Calculated properties

rev-vdW-DF2 gives SiHBr₃ on Si-terminated TaSi₂(101̄2) a zero-point energy change on adsorption (ΔZPE) of 0.02 eV, a total net Bader charge summed over the adsorbate atoms of -0.03 e, a Δφ on adsorption at 1.53 nm² per adsorbate of -0.25 eV and a harmonic ν_max of the adsorbate of 2211 cm^-1.

rev-vdW-DF2 predicts that cyclo[CH2CH2CH2CH2CH2CH2CHCH] adsorbed on Ir(111) has a zero-point energy change on adsorption (ΔZPE) of 0.01 eV, a total net Bader charge summed over the adsorbate atoms of 0.07 e, a Δφ on adsorption at 1.03 nm² per adsorbate of -1.17 eV and a harmonic ν_max of the adsorbate of 2991 cm^-1.

rev-vdW-DF2 gives the MoF₅/Mo(111) adsorption system (remark: some starts fell apart, so it may be short-lived) a zero-point energy change on adsorption (ΔZPE) of 0.02 eV, a total net Bader charge summed over the adsorbate atoms of -1.85 e, a Δφ on adsorption at 1.2 nm² per adsorbate of 0.88 eV and a harmonic ν_max of the adsorbate of 595 cm^-1.

rev-vdW-DF2 gives Al(CH₃)₂Br on Al-terminated Al₃Ta(110) a zero-point energy change on adsorption (ΔZPE) of 0.01 eV, a total net Bader charge summed over the adsorbate atoms of -0.85 e, a Δφ on adsorption at 1.4 nm² per adsorbate of 0.10 eV and a harmonic ν_max of the adsorbate of 3003 cm^-1.

rev-vdW-DF2 predicts that HCl/C49-TiSi₂(021) (Si-terminated, a < c < b) has a zero-point energy change on adsorption (ΔZPE) of 0.02 eV, a total net Bader charge summed over the adsorbate atoms of -0.10 e, a Δφ on adsorption at 1.36 nm² per adsorbate of 0.31 eV and a harmonic ν_max of the adsorbate of 2332 cm^-1.

rev-vdW-DF2 gives AlH₂(Me-amd) on Al/Ni-terminated NiAl(110) (Me-amd: N,N'-dimethylacetamidinate) a zero-point energy change on adsorption (ΔZPE) of 0.01 eV, a total net Bader charge summed over the adsorbate atoms of 0.45 e, a Δφ on adsorption at 0.94 nm² per adsorbate of -1.75 eV and a harmonic ν_max of the adsorbate of 3057 cm^-1.

rev-vdW-DF2 gives the cyclic adsorbate cyclo[C(CH₃)CH₂CH₂CH₂CH] on a Ru(0001) slab a zero-point energy change on adsorption (ΔZPE) of -0.08 eV, a total net Bader charge summed over the adsorbate atoms of -0.24 e, a Δφ on adsorption at 1.02 nm² per adsorbate of -1.17 eV and a harmonic ν_max of the adsorbate of 2993 cm^-1.

rev-vdW-DF2 gives adsorbed Ti(CH₃)Cl₃ on the Al-terminated γ-TiAl(110) surface a zero-point energy change on adsorption (ΔZPE) of 0.05 eV, a total net Bader charge summed over the adsorbate atoms of -1.76 e, a Δφ on adsorption at 1.37 nm² per adsorbate of 0.23 eV and a harmonic ν_max of the adsorbate of 3010 cm^-1.